Within LDA, Al3PAsSb (P3m1, No. 156) is found to have a frequency of the lowest Γ-point optical mode (negative values denote imaginary frequencies) of 56.15 cm^-1.
Within PET-OMat-S (machine-learned potential), TiWCSi (R3m, No. 160) is found to have a frequency of the lowest Γ-point optical mode (negative values denote imaginary frequencies) of 123.7 cm^-1.